DFT results

formula, system, functional, remark, log10 of the defect diffusion coefficient in cm²/s for charge state +1 at 100 °C, log10 of the defect diffusion coefficient in cm²/s for charge state +1 at 200 °C, log10 of the defect diffusion coefficient in cm²/s for charge state +1 at 300 °C, log10 of the defect diffusion coefficient in cm²/s for charge state +1 at 400 °C
interstitial H in amorphous InGaZnO4 of low density (5.24 g/cm³), 168-atom sample no. 2, HISS + transition-state theory with r2SCAN prefactors, "a learned potential made the glass; the activation energy is too high, to judge by measurements", -17.0, -13.9, -11.9, -10.5